| compound | space group | method | result |
|---|---|---|---|
| K$_{2}$TiF$_{4}$Cl$_{2}$ | C2/m | PBE0 | calculated band gap 5.72 eV |
| SrRh$_{2}$Sb$_{2}$ | P3$_{2}$21 | r²SCAN+rVV10 | density of electronic states g(E) within roughly 0.4 eV on either side of the Fermi level 0.331 states/eV per atom |